DFT results

[r2SCAN meta-GGA] Na2InGaGe4 (space group Cc): mass density = 4.84 g/cm^3, energy relative to competing phases = 15 meV atom⁻¹, crystal binding energy relative to isolated atoms = 3.03 eV/atom
[r2SCAN meta-GGA] Pt2ThSe4 (space group P4/mnc): computed direct band gap = 0.75 eV
[r2SCAN meta-GGA] LiPd2Sn (space group Fm-3m): total magnetic moment per atom = 0.00 Bohr magnetons per atom
[HSE06+D3] Cu2VTe2 (space group I-42d, no. 122): maximum local magnetic moment = 2.53 Bohr magnetons, magnetization = 0.00 T, E(lowest non-FM order) − E(FM) = -23 meV per magnetic atom
[r²SCAN+rVV10] Hg4Sb2ONF12 (space group F-43m): volume = 14.2 Å³ per atom
[r2SCAN meta-GGA] Tc3N (space group P6_3/mmc, no. 194): mass density = 10.70 g/cm^3, crystal binding energy relative to isolated atoms = 6.04 eV/atom, DOS at EF = 0.645 per eV per atom
[Boltzmann equation in PET-MAD, on a structure that the potential relaxed and DFT didn't] SrHfGeO5 (space group C2/c, no. 15), temperature: 300: κC/(κP + κC) at room temperature (phonon BTE, ML potential) = 14.81 %, relative contribution of four-phonon processes to the scattering of heat-carrying modes at room temperature, from the Boltzmann transport equation with a machine-learned potential = 12.3 %, cutoff MFP giving half of the total lattice thermal conductivity at room temperature by the BTE with a machine-learned force field = 7.4 nm, aa component of the lattice thermal conductivity tensor at room temperature (phonon Boltzmann equation, ML interatomic potential) = 2.59 W/m-K, MLIP-based phonon thermal conductivity in the b direction at room temperature from Boltzmann transport theory = 2.54 W/m-K, κL along c at room temperature (MLIP-BTE) = 2.07 W/m-K
[r²SCAN+rVV10] AgCuZnAlS4 (space group I-4, no. 82): volume = 19.6 Å³ per atom
[r²SCAN+U] ZnMn3Al8O16 (space group P-4m2, no. 115), temperature: 300 (remark: without scattering by spins): maximum directional κL at room temperature from the r2SCAN+U phonon Boltzmann transport equation = 18.53 W/m-K, average lattice thermal conductivity of the isotopically pure crystal at room temperature (BTE, r2SCAN+U) = 18.40 W/m-K, r2SCAN+U phonon thermal conductivity in the a direction at room temperature from Boltzmann transport theory = 18.13 W/m-K, κ_lat,b (300 K, BTE, r²SCAN+U) = 18.13 W/m-K, c-axis lattice thermal conductivity at room temperature from the Boltzmann transport equation with r2SCAN+U = 18.53 W/m-K
[r2SCAN meta-GGA] α-PdCl2: total magnetic moment per atom = 0.00 Bohr magnetons per atom
[Meep, on r²SCAN] Zr6WRe2 (space group Cmcm, no. 63), gap: HSE06, wavelength: 365, period: 100, width: 30, height: 150: ER of the wire-grid polarizer (WGP) at 365 nm = 39.8 dB, wire grid polarizer transmission (365 nm) = 64 %
[r2SCAN meta-GGA] ZnAlSiAsTe3 (0 1 0) surface (space group Cm, no. 8): E_surf = 0.45 J/m2
[r2SCAN meta-GGA] Mg7Si2B10 (space group Pmn21): K0 = 119 GPa
[r²SCAN+rVV10] Sn3As4 (1 0 0) surface (space group P-43m, no. 215): E_surf = 0.58 J/m2
[r2SCAN meta-GGA] Ti5Ge2N8 (space group Cmmm): total magnetic moment per atom = 0.00 Bohr magnetons per atom
[r²SCAN with the gap of HSE06, with independent particles] LaYAl2O6 (space group Pmn2_1, no. 31): max. principal optical refractive index extrapolated to zero photon energy = 1.97, single-oscillator energy E0 = 11.4 eV
[r²SCAN+U] CaCo3Ti4O12 (space group Im-3, no. 204): frequency of the lowest Γ-point optical mode = -52 cm⁻¹
[Boltzmann equation in r²SCAN] Li2ScMgPbBi (space group R3m, no. 160), temperature: 300, grain: 50: directionally averaged lattice thermal conductivity κL at room temperature from the r2SCAN phonon BTE = 10.28 W/m-K, κ_lat along the lowest-conductivity axis (T = 300 K, BTE, r²SCAN) = 8.58 W/m-K, max/min LTC anisotropy at room temperature (DFT-r2SCAN + BTE) = 1.30, r2SCAN Boltzmann-equation mean phonon linewidth relative to frequency at room temperature = 0.85 %, relative coherence contribution to the lattice thermal conductivity at room temperature (BTE, r2SCAN) = 0.57 %, r2SCAN orientationally averaged lattice thermal conductivity κ_lat for 50 nm grains at room temperature = 3.4 W/m-K
[strained cells' stresses (r²SCAN+rVV10)] HfSnSe3 (space group Pnma, no. 62), temperature: 600, bands: hse06, carriers: electrons, doping: 19: longitudinal modulus CL as entered in AMSET = 52 GPa
[r²SCAN+DMFT at 600 K with a fixed double counting] Co5Ir (space group P-62m, no. 189): relative change in ρ at one-tenth of the assumed scattering rate = 40 %, thermoelectric power factor S²σ of the paramagnetic phase at 600 K from DMFT = 0.1 μW/(cm K²), paramagnetic-state electron thermal conductivity at 600 K from dynamical mean-field theory = 35.0 W/m-K
[r²SCANh] NaAu3Ga4S8 (space group P1, no. 1): static dielectric constant κ = 7.8
[r²SCAN with independent particles and HSE06's gap] BAsO3 (space group Pna21), gap: HSE06, wavelength: 355, thickness: 500: spread in the absorption edge across light polarizations = 0.12 eV, α(355 nm) = 0.00 per μm, theoretical maximum solar cell efficiency for a film 500 nm thick = 0.0 %, high-frequency dielectric constant ε∞ in the independent-particle approximation = 2.70, Abbe number = 40.6
[SCAN] TiRuO4 (space group Cmmm, no. 65): total magnetic moment per atom = 0.00 Bohr magnetons per atom
[r2SCAN meta-GGA] SrBe3O4 (space group P-62c), temperature: 300: largest principal value of the r2SCAN BTE lattice thermal conductivity tensor at room temperature = 9.24 W/m-K, r2SCAN-BTE orientationally averaged lattice thermal conductivity at room temperature in the isotopically pure limit = 9.14 W/m-K, four-phonon scattering fraction for heat-carrying modes at room temperature from the Boltzmann transport equation with r2SCAN = 7.9 %, phonon mean free path at which the normalized cumulative κL reaches 0.5 (BTE with r2SCAN, T = 300 K) = 9.9 nm, κph,a (300 K, r2SCAN BTE) = 9.24 W/m-K, component of the lattice thermal conductivity tensor along b at room temperature (DFT-r2SCAN, BTE) = 9.24 W/m-K